rutile TiO2 (space group P42/mnm), Al on Ti's site next to a vacancy of O, charge 0, spin 1/2, about C1 symmetry, nucleus: Ti with 6 O at 1.86 to 2.04 Å, 2.8 Å from the atom with the most spin by hybrid DFT (HSE06) (remark: not checked against measurements) -> quadrupole coupling constant eQV_zz/h for titanium-47 24.5 MHz, asymmetry parameter η 0.33
monoclinic HfO₂ (space group P2₁/c, monoclinic), substitutional Ti impurity at the Hf site, charge -2, spin 1, about C1 symmetry, nucleus: Ti with 7 O at 2.14 to 2.34 Å, part of the defect and with the most spin by r²SCAN on HSE06 geometries (remark: not checked against measurements) -> quadrupole coupling constant eQV_zz/h for titanium-47 -19.2 MHz